Ir-Al-Ga compound Ir2AlGa (space group Fm-3m, #225) by RPA@r2SCAN (remark: doubtful: it includes the strain energy of another functional's geometry) → energy of formation -0.7 eV per atom
Hf2ZrNi4Si4 (hafnium zirconium nickel silicide) (space group Immm, #71) by optB86b-vdW → density of states within about 0.4 eV of the Fermi level 0.379 states/eV per atom